Simulation summary

Pd diffusion via vacancies in ruthenium monoaluminide (RuAl) (Pm-3m, #221) (substituting for Ru, as a complex with a vacant Ru site) was studied in r²SCAN, where its net atomic charge of Pd from Bader analysis, lowest-energy state equals -1.64 e, its Pd magnetic moment in the lowest-energy configuration equals 0.0 Bohr magnetons, its relaxation volume Ω_rel of the lowest-energy state equals -0.4 Å³, its closest Pd-Al contact in the lowest-energy structure equals 2.64 Å and its closest Pd-Ru contact in the lowest-energy structure equals 2.94 Å.